DFT (r2SCAN) gives CuNiPtS₄ (Imma, orthorhombic) an average Bader charge of Cu of 0.60 e, an average Bader charge of Ni of 0.81 e, an average Bader charge of Pt of 0.55 e and an average Bader charge of S of -0.49 e.
DFT (r2SCAN) predicts that CeNiSn2 (Cmcm) has a ρλ along the worst axis of 23.0 ×10⁻¹⁶ Ω m².
r²SCAN+rVV10 shifted to the HSE06 gap gives C19H15NO5 (P-1) a zero-frequency electronic refractive index of 1.80, a high-frequency dielectric constant of 3.23, an optical constant n at 589 nm of 1.86, a Δn(λ → ∞) of 0.287, a Δn at 589 nm of 0.340 and an Abbe number of 17.
r²SCAN+rVV10 predicts that ScTi₂Te₄ (C2/m, monoclinic) has an absolute value of the spin moment μ_S at the Ti site (SOC included) of 1.11 μ_B.
DFT (r2SCAN) gives La₃Ni₇Al₂ (R-3m, rhombohedral) an average QTAIM atomic volume of La of 20.2 Å³, an average QTAIM atomic volume of Ni of 16.4 Å³ and an average QTAIM atomic volume of Al of 8.2 Å³.
DFT (r2SCAN) predicts that Sr₂Pd₃ZnGe₄ (P-4m2, tetragonal) has an elastic constant C11 of 136 GPa, an elastic constant C12 of 46.7 GPa, an elastic constant C13 of 73.1 GPa, an elastic constant C33 of 129 GPa, an elastic constant C44 of 38.0 GPa and an elastic constant C66 of 21.2 GPa.
DFT (r2SCAN) gives Y₂PtCuGa₄ (Amm2, orthorhombic) a 4s orbital population per Ga atom (occupied states) of 1.1, a Ga 4s-band center vs. E_F (occupied states) of -6.93 eV, a 4p orbital population per Ga atom (occupied states) of 2.3 and a Ga 4p-band center vs. E_F (occupied states) of -3.23 eV.
DFT (r2SCAN) predicts that V₂Te₃ (P2₁/m, monoclinic) has a shortest V–Te distance of 2.61 Å.
r²SCAN+rVV10 predicts that AgSb₄ (P2₁/c, monoclinic) has an electric field gradient (EFG) V_zz at silver nuclei of 4.17 ×10²¹ V/m² and an asymmetry parameter of the electric field gradient at Ag of 0.59.
r²SCAN+rVV10 predicts that SbTeAt (C2/m) has a 5s orbital population per Sb atom (occupied states) of 1.9, a centroid of the occupied Sb 5s PDOS (E_VBM = 0) of -8.53 eV, a 5p orbital population per Sb atom (occupied states) of 2.7, a centroid of the occupied Sb 5p PDOS (E_VBM = 0) of -3.29 eV, a 5s orbital population per Te atom (occupied states) of 1.9 and a centroid of the occupied Te 5s PDOS (E_VBM = 0) of -10.81 eV.
r²SCAN+rVV10 predicts that Na₂Tl₂P₂S₆ (C2/m, monoclinic) has a volume per atom of 25.2 Å3/atom.
DFT (r2SCAN) gives Ca12Ag6Sn (Im-3) an average Bader charge of Ca of 1.22 e, an average Bader charge of Ag of -1.92 e and an average Bader charge of Sn of -2.98 e.
r²SCAN+rVV10 shifted to the HSE06 gap predicts that TlThTe₂Br (P2₁/m, monoclinic) has a zero-frequency electronic refractive index of 2.67, a high-frequency dielectric constant of 7.15, an optical constant n at 589 nm of 3.09, a Δn(λ → ∞) of 0.297, a Δn at 589 nm of 0.537 and a direct absorption onset at α = 1 μm⁻¹ of 2.33 eV.
r²SCAN + SOC gives caesium selenocyanate (Pnma, orthorhombic) a valence-band spin splitting of 0.00 meV, a VB spin-splitting coefficient α of 0.00 eV Å, an energy separation of the spin-split conduction bands of 0.00 meV and a conduction-band spin-splitting coefficient α of 0.00 eV Å.
DFT (r2SCAN) gives Hf2In4Ga (P4/mbm) a plasma energy ħω_p of 3.39 eV, a root-mean-square Fermi velocity of 5.08 ×10⁵ m/s, a product of electrical resistivity ρ and carrier mean free path λ of 22.9 ×10⁻¹⁶ Ω m², a smallest principal plasma frequency of 2.24 eV, a ħω_p (max) of 4.95 eV and a ρ × λ (best axis) of 10.9 ×10⁻¹⁶ Ω m².
hybrid DFT (HSE06) gives Mn2GaSe4 (Fd-3m) a calculated band-gap energy of 0.00 eV.
DFT (r2SCAN) gives Nb₁₄IrPt (Cmmm, orthorhombic) a shortest Nb–Ir distance of 2.76 Å, a closest Nb–Nb contact distance of 2.77 Å and a shortest Nb–Pt distance of 2.79 Å.
DFT (r2SCAN) predicts that the 193Ir Mössbauer spectrum of La₂Ir₄InGe₃ (P-4m2, tetragonal) has an average Mössbauer isomer shift (IS) referenced to iridium metal of 0.09 mm/s.
r²SCAN+rVV10 predicts that Cu₂ZrTe₃ (P2₁/m, monoclinic) has a g(E_F) of 0.045 per eV per atom.
DFT (r2SCAN) predicts that BaBiOsO6 (P312) has a volume per atom of 16.8 Å3/atom.
hybrid DFT (HSE06) gives Ce₂HfTaN₅ (Cmc2₁, orthorhombic) a magnitude of the largest Ce magnetic moment within atomic spheres of 0.91 μ_B.
DFT (r2SCAN) gives KTl(SeH)₂ (I4/m, tetragonal) a formation energy per atom of -0.53 eV atom⁻¹.
DFT (r2SCAN) predicts that CaIr3Ga4 (P4/mmm) has a bandwidth of hyperbolic dispersion of 0.00 eV and an avg. Im ε_inter for λ from 800 to 2500 nm of 40.
r²SCAN+rVV10 predicts that Ag₂Te₂S₅ (Ima2, orthorhombic) has a calculated minimum direct band gap with spin-orbit coupling of 0.66 eV.
DFT (r2SCAN) predicts that Ba2RhPdIn6 (Immm) has an interband ε_2 at 3 eV of 10 and an interband ε_2 at 5 eV of 4.1.
DFT (r2SCAN) gives Sr₂MgZn₂ (Immm, orthorhombic) a magnitude of the Mg quadrupole coupling constant of 6.89 MHz, a Mg NQR frequency ν_NQR (highest line) of 2.07 MHz, an electric field gradient (EFG) V_zz at zinc nuclei of 2.56 ×10²¹ V/m², an asymmetry parameter of the electric field gradient at Zn of 0.40, a magnitude of the Zn quadrupole coupling constant of 7.56 MHz and a Zn NQR frequency ν_NQR (highest line) of 2.20 MHz.
DFT (r2SCAN) gives CsBaF₃ (C2/c, monoclinic) an electric field gradient (EFG) V_zz at cesium nuclei of -5.96 ×10²¹ V/m², an asymmetry parameter of the electric field gradient at Cs of 0.79, a magnitude of the Cs quadrupole coupling constant of 0.494 MHz and a Cs NQR frequency ν_NQR (highest line) of 0.099 MHz.
DFT (r2SCAN) gives Ca2Pd3PtAs4 (P-4m2) a g(E_F) of 0.41 per eV per atom.
DFT (r2SCAN) gives LaFe₆Ga₆ (Immm, orthorhombic) a formation energy per atom of -0.22 eV atom⁻¹.
DFT (r2SCAN) predicts that MoRh₂Cu (Pmmn, orthorhombic) has a CIELAB lightness L* of 83, a CIELAB a* (+ red, − green) of 1, a b* of -1 and a C* of 1.
DFT (r2SCAN) predicts that Li₅Zn₂Al₂ (P-3m1, trigonal) has an electric field gradient (EFG) V_zz at zinc nuclei of 2.43 ×10²¹ V/m², an asymmetry parameter of the electric field gradient at Zn of 0.00, a magnitude of the Zn quadrupole coupling constant of 7.16 MHz, a Zn NQR frequency ν_NQR (highest line) of 2.15 MHz, an electric field gradient (EFG) V_zz at aluminum nuclei of 0.51 ×10²¹ V/m² and an asymmetry parameter of the electric field gradient at Al of 0.00.
r²SCAN+rVV10 shifted to the HSE06 gap predicts that PaHfSe₄ (C2/m, monoclinic) has a calculated onset–gap separation (E_onset − E_gap) of 0.03 eV, a direct absorption onset at α = 10 μm⁻¹ of 1.69 eV, an absorption coefficient at 589 nm from direct transitions of 3.5 per μm and an ideal solar cell efficiency for a 0.5 μm thick absorber with direct absorption only of 29.7 %.